Simulation summary

## diamond cubic Sn, substitutional bromine impurity, 1 in 32
r2SCAN+SOC results
remark: doubtful: it includes the strain energy of another functional's geometry
ΔE$_{sub}$: 0.9 eV

## ferroelectric LiNbO$_3$, palladium replacing lithium, 1 in 14
r2SCAN results
ΔE$_{sub}$: 5.4 eV

## Ba2 Ga1 Sn6 [Fm$\bar{3}$m, cubic], germanium replacing gallium, 1 in 4
r2SCAN results
ΔE$_{sub}$: 0.4 eV

## Ir2 Rh1 Te6 [C2/m, monoclinic], bismuth replacing iridium, 1 in 12
r2SCAN results
ΔE$_{sub}$: 2.2 eV